Calculated properties

r2SCAN run on GaVTa (Imma), -0.5% biaxial strain in the (100) plane finished: maximum first-shell V–neighbour separation r_max = 2.525 Å, strain perpendicular to the (100) plane = 0.439 %
r2SCAN run on MoPt2-type Pt2V finished: maximum first-shell V–neighbour separation r_max = 2.842 Å
r2SCAN run on Pd2V (Immm), -1.6% uniaxial strain along [001] finished: maximum first-shell V–neighbour separation r_max = 2.735 Å, average transverse strain = 0.547 %
r2SCAN run on V2Zn3O8 (P-1) finished: maximum first-shell V–neighbour separation r_max = 1.748 Å